Calculated properties

## rock-salt SnTe (Fm-3m), neutral Te vacancy, 32-atom cell, Te-rich
DFT-PBE results
remark: doubtful: it includes the strain energy of another functional's geometry
E_f: 1.50 eV

## Al8As7Sb (Pm), neutral H interstitial defect, 32-atom supercell, elemental reference states
TPSS results
remark: doubtful: it includes the strain energy of another functional's geometry
E_f: 1.70 eV

## orthorhombic tin(II) selenide (Pnma), neutral vacant Sn site, Se-rich environment, 32 atoms per supercell
DFT (LDA) results
remark: doubtful: it includes the strain energy of another functional's geometry
E_f: 1.09 eV

## S4SeTeZn6 (P3m1), neutral Te antisite on the Zn site (site 4 of 6), 36-atom supercell, elemental reference states
DFT-PBE results
remark: doubtful: it includes the strain energy of another functional's geometry
E_f: 4.06 eV

## Cd3Mg3S5Se (P3m1), neutral vacant Mg site (next to 1 S and 3 Se), 36-atom supercell, elemental reference states
DFT-PBE results
E_f: 5.22 eV

## platinum digermanide (PtGe2) (Pnnm), neutral Pt interstitial, Pt-rich environment, 24 atoms per supercell
PET-OMAD-S (machine-learned potential) results
E_f: 0.85 eV

## AlAsGaSb (P3m1), neutral As antisite on the Sb site, 36-atom supercell, elemental reference states
TPSS results
remark: doubtful: it includes the strain energy of another functional's geometry
E_f: -0.65 eV

## In2AlAs2Sb (Imm2), neutral As-on-Sb antisite, 30-atom cell, from the pure elements
PET-OMat-S (machine-learned potential) results
E_f: -0.46 eV

## GeSn (P3m1), neutral Sn antisite on the Ge site (site 1 of 3), Ge-rich environment, 24 atoms per supercell
PET-OMat-S (machine-learned potential) results
E_f: -0.07 eV

## AsS2Sb2 (C2/m), neutral vacant Sb site (5-fold site), 30-atom supercell, elemental reference states
PBE+D3(BJ) results
E_f: 2.53 eV

## MgRuN2 (R3m), neutral Mg vacancy, 28-atom cell, from the pure elements
DFT-r2SCAN results
E_f: 3.46 eV

## Ca4PSbO (I4mm), neutral O vacancy, 35-atom cell, from the pure elements
MACE-MPA-0 (machine-learned potential) results
E_f: 6.76 eV

## CdTe2Zn (P-4m2), neutral Te antisite on the Cd site, 32-atom supercell, elemental reference states
SevenNet-0 (machine-learned potential) results
E_f: 1.41 eV

## AgMgY (P31m), neutral Ag antisite on the Y site, 27-atom supercell, elemental reference states
DFT-PBEsol results
E_f: 1.20 eV

## C2GeSn, neutral vacant Ge site in a sheet, 32-atom supercell, elemental reference states
DFT-PBE results
remark: doubtful: it includes the strain energy of another functional's geometry
E_f: 6.94 eV

## InN3Y2 (I4/mmm), neutral vacant N site (next to 4 In and 2 Y), 30-atom supercell, elemental reference states
DFT-PBEsol results
E_f: 1.55 eV